DFT results

Within r2SCAN0, Sr16AuZr7O32 [No. 2] (remark: the magnetic order is undecided) is found to have a maximum on-site magnetic moment of 0.41 Bohr magnetons and a magnetization of 0.01 T.

Within r2SCAN, SrLaNiO4 [No. 63] is found to have a maximum on-site magnetic moment of 0.82 Bohr magnetons, a magnetization of 0.00 T and an E(lowest non-FM order) − E(FM) of -14 meV per magnetic atom.

Within HSE06, manganese orthoarsenate [No. 212] is found to have a maximum on-site magnetic moment of 4.19 Bohr magnetons, a magnetization of 0.00 T and an E(lowest non-FM order) − E(FM) of -29 meV per magnetic atom.

Fe2GaB2H [No. 65] was studied in r2SCAN, where its maximum on-site magnetic moment equals 1.62 Bohr magnetons, its magnetization equals 0.00 T, its unsigned degree of spin polarisation at E_F equals 0.00 % and its E(lowest non-FM order) − E(FM) equals -52 meV per magnetic atom.

Within r2SCAN+rVV10, CaFe4(AsO4)2(SO4)4 [No. 1] is found to have a maximum on-site magnetic moment of 3.95 Bohr magnetons, a magnetization of 0.00 T and an E(lowest non-FM order) − E(FM) of -27 meV per magnetic atom.

MnSnTe2 [No. 166] was studied in r2SCAN+rVV10, where its maximum on-site magnetic moment equals 4.45 Bohr magnetons, its magnetization equals 0.00 T, its unsigned degree of spin polarisation at E_F equals 0.00 % and its E(lowest non-FM order) − E(FM) equals -20.8 meV per magnetic atom.

Ba4La2Fe3GaO12F2 [No. 51] was studied in r2SCAN+U (remark: the magnetic order is undecided), where its maximum on-site magnetic moment equals 3.93 Bohr magnetons, its magnetization equals 0.00 T and its E(lowest non-FM order) − E(FM) equals -181 meV per magnetic atom.

Co5O6(OH)4 [No. 62] was studied in r2SCAN+U, where its maximum on-site magnetic moment equals 0.43 Bohr magnetons, its magnetization equals 0.00 T and its E(lowest non-FM order) − E(FM) equals -4 meV per magnetic atom.

MgNi3C [Pm-3m] was studied in r2SCAN (remark: the magnetic order is undecided), where its maximum on-site magnetic moment equals 0.16 Bohr magnetons, its magnetization equals 0.12 T, its unsigned degree of spin polarisation at E_F equals 65 % and its E(lowest non-FM order) − E(FM) equals 1 meV per magnetic atom.

Within r2SCAN, Fe4Pt5B [P1] is found to have a maximum on-site magnetic moment of 3.30 Bohr magnetons, a magnetization of 1.15 T, an unsigned degree of spin polarisation at E_F of 46 % and an E(lowest non-FM order) − E(FM) of 28.1 meV per magnetic atom.

Within r2SCAN, CsTi3W4Si14N28 [P-6] (remark: the magnetic order is undecided) is found to have a maximum on-site magnetic moment of 0.11 Bohr magnetons, a magnetization of 0.02 T and an unsigned degree of spin polarisation at E_F of 70 %.

Cu2ZrO4 [No. 88] was studied in r2SCAN+U, where its maximum on-site magnetic moment equals 0.64 Bohr magnetons, its magnetization equals 0.00 T and its E(lowest non-FM order) − E(FM) equals -2 meV per magnetic atom.

Au2Ti6N5 [P4/mmm] was studied in r2SCAN (remark: the magnetic order is undecided), where its maximum on-site magnetic moment equals 0.89 Bohr magnetons, its magnetization equals 0.00 T, its unsigned degree of spin polarisation at E_F equals 0.00 % and its E(lowest non-FM order) − E(FM) equals -2 meV per magnetic atom.

Within r2SCAN, manganese monoarsenide [No. 225] is found to have a maximum on-site magnetic moment of 3.99 Bohr magnetons, a magnetization of 1.30 T, an unsigned degree of spin polarisation at E_F of 65 % and an E(lowest non-FM order) − E(FM) of 42 meV per magnetic atom. Measurements on MnAs (NiAs type, P63/mmc) find an ordered moment of 3.5 μB (powder, for Mn, 130 K, magnetic form factor extrapolated to zero scattering vector, neutron diffraction). Measurements on MnAs (P63/mmc) find a saturation magnetisation of 0.842 T (298 K).

Within r2SCAN+rVV10, TiFeSi [No. 189] is found to have a maximum on-site magnetic moment of 1.97 Bohr magnetons, a magnetization of 0.00 T and an unsigned degree of spin polarisation at E_F of 0.00 %.

Within r2SCAN, Y6IrAl [No. 26] is found to have a maximum on-site magnetic moment of 0.17 Bohr magnetons, a magnetization of 0.08 T and an unsigned degree of spin polarisation at E_F of 22 %.

FeNiIn [F-43m] was studied in r2SCAN, where its maximum on-site magnetic moment equals 3.09 Bohr magnetons, its magnetization equals 0.71 T, its unsigned degree of spin polarisation at E_F equals 66 % and its E(lowest non-FM order) − E(FM) equals 188 meV per magnetic atom.

Ti2V3CrB2C4 [Amm2] was studied in r2SCAN (remark: the magnetic order is undecided), where its maximum on-site magnetic moment equals 0.25 Bohr magnetons and its E(lowest non-FM order) − E(FM) equals -1 meV per magnetic atom.

Within PBEsol, yttrium hypocarbide [No. 166] is found to have a maximum on-site magnetic moment of 0.04 Bohr magnetons, a magnetization of 0.07 T and an unsigned degree of spin polarisation at E_F of 1 %.

Co3IrGe6Te2 [P1] was studied in r2SCAN (remark: the magnetic order is undecided), where its maximum on-site magnetic moment equals 0.75 Bohr magnetons, its magnetization equals 0.06 T and its unsigned degree of spin polarisation at E_F equals 43 %.

Within r2SCAN, Tl2InCr2NbSe8 [No. 12] is found to have a maximum on-site magnetic moment of 2.93 Bohr magnetons, a magnetization of 0.00 T and an E(lowest non-FM order) − E(FM) of -14.1 meV per magnetic atom.

Tl8RuP7O16F16 [No. 38] was studied in r2SCAN+rVV10, where its maximum on-site magnetic moment equals 1.25 Bohr magnetons and its magnetization equals 0.04 T.

RbTiO2 [R-3m] was studied in r2SCAN (remark: the magnetic order is undecided), where its maximum on-site magnetic moment equals 0.61 Bohr magnetons and its magnetization equals 0.00 T.

Within r2SCAN, Ti2TcFe [P4/mmm] is found to have a maximum on-site magnetic moment of 2.04 Bohr magnetons, a magnetization of 0.17 T, an unsigned degree of spin polarisation at E_F of 48 % and an E(lowest non-FM order) − E(FM) of 11 meV per magnetic atom.

Sc3TaFe8 [No. 115] was studied in r2SCAN, where its maximum on-site magnetic moment equals 2.47 Bohr magnetons, its magnetization equals 0.96 T and its unsigned degree of spin polarisation at E_F equals 1 %.

Within r2SCAN+U, Ag8Mn7PoF48 [No. 1] is found to have a maximum on-site magnetic moment of 2.47 Bohr magnetons, a magnetization of 0.00 T and an E(lowest non-FM order) − E(FM) of -2 meV per magnetic atom.

Within r2SCAN, CrZr31O15N33 [No. 1] (remark: the magnetic order is undecided) is found to have a maximum on-site magnetic moment of 0.95 Bohr magnetons.

Ga4Sn3Ta3S20 [No. 1] was studied in r2SCAN, where its maximum on-site magnetic moment equals 0.18 Bohr magnetons, its magnetization equals 0.00 T and its E(lowest non-FM order) − E(FM) equals -3 meV per magnetic atom.

Within r2SCAN+U, Cu2NiMn3O8 [No. 212] is found to have a maximum on-site magnetic moment of 2.95 Bohr magnetons, a magnetization of 0.57 T and an E(lowest non-FM order) − E(FM) of -19 meV per magnetic atom. In experiments on CuNi0.5Mn1.5O4 (alloy, spinel), the saturation moment per atom is 0.45 μB (4.2 K).

La3NiAlO7 [No. 173] was studied in r2SCAN+U (remark: the magnetic order is undecided), where its maximum on-site magnetic moment equals 1.64 Bohr magnetons, its magnetization equals 0.14 T and its E(lowest non-FM order) − E(FM) equals 0.0 meV per magnetic atom.

Within r2SCAN, Fe3Co4Zn [No. 123] is found to have a maximum on-site magnetic moment of 2.99 Bohr magnetons, a magnetization of 1.88 T, an unsigned degree of spin polarisation at E_F of 52 % and an E(lowest non-FM order) − E(FM) of 230 meV per magnetic atom.

Co3Ni4 [No. 139] was studied in r2SCAN, where its maximum on-site magnetic moment equals 1.99 Bohr magnetons, its magnetization equals 1.30 T, its unsigned degree of spin polarisation at E_F equals 68 % and its E(lowest non-FM order) − E(FM) equals 43 meV per magnetic atom.